First-principles data

r2SCAN on HSE06 geometries predicts that a Nb-on-Hf substitution adjacent to an O vacancy in monoclinic hafnium oxide (P21/c) (charge -2, spin 1/2, on the O site with 4 Hf at a mean 2.20 Å, about C1 symmetry, nucleus: Hf with 7 O at 2.04 to 2.28 Å, 3.45 Å from the atom with the most spin) (remark: hardly checked against measurements for such a metal; the isotropic part lacks core polarization) has an isotropic ¹⁷⁷Hf hyperfine coupling a of 15.7 MHz and an axial ¹⁷⁷Hf hyperfine coupling b (A∥ = a + 2b) of 0.40 MHz.